Formula	System	Theory	Remark	Result
a free-standing (001) film of 4 cation layers cut from α-PbO2-type (Pbcn) SnO2	indexed on a 4.7 × 5.7 × 5.2 Å cell, bare	r2SCAN+rVV10	not checked against measurements; it may have no barrier to the lower form; only metastable	average bond length in cation layer 1 from the surface (averaged over both surfaces) 2.043 Å; average bond length in cation layer 2 from the surface (averaged over both surfaces) 2.061 Å
freestanding (112)-oriented tetragonal HfO$_2$ (P42/nmc) thin film with a thickness of 8 cation layers	top and bottom surfaces each with 3 HCl added per 36 Å², Miller indices of the 3.6 × 3.6 × 5.2 Å cell	r2SCAN+rVV10	not checked against measurements; it may have no barrier to the lower form; sensitive to the arrangement of H; only metastable	mean nearest-neighbor cation–anion distance in cation layer 1 from the face with higher E$_{vac}$ 2.241 Å; mean nearest-neighbor cation–anion distance in cation layer 2 from the face with higher E$_{vac}$ 2.120 Å; mean nearest-neighbor cation–anion distance in cation layer 3 from the face with higher E$_{vac}$ 2.182 Å; mean nearest-neighbor cation–anion distance in cation layer 4 from the face with higher E$_{vac}$ 2.120 Å; mean nearest-neighbor cation–anion distance in cation layer 5 from the face with higher E$_{vac}$ 2.154 Å; mean nearest-neighbor cation–anion distance in cation layer 6 from the face with higher E$_{vac}$ 2.104 Å